First-principles data

Sr7CaP4 (space group R3m) by optB88-vdW => V/N 40.3 Å³/atom
CaFe2Si2 (space group I4/mmm), +2% uniaxial strain along [100] by r2SCAN meta-GGA => V/N 15.7 Å³/atom
trigonal intermetallic RuAl₅ (space group P3̄m1) by PET-OMat-S (machine-learned potential) => V/N 15.8 Å³/atom
triclinic ZnIn₂S₂TeSe (space group P1) by r2SCAN meta-GGA => V/N 27.6 Å³/atom
ZnCdTe2 (space group Cm) by PET-MAD-S 1.6+D3(BJ) (machine-learned potential) => V/N 31.1 Å³/atom
Pt5Se6Te4 (space group P3m1), at 1 GPa by rVV10 => V/N 23.0 Å³/atom
Sc2Ni2Ge (space group Immm), +2% biaxial strain in the (010) plane by HSE06 hybrid DFT => V/N 16.0 Å³/atom
trigonal indium aluminum antimonide (InAl₅Sb₆) (space group P3m1) by PET-OMat-S (machine-learned potential) => V/N 31.2 Å³/atom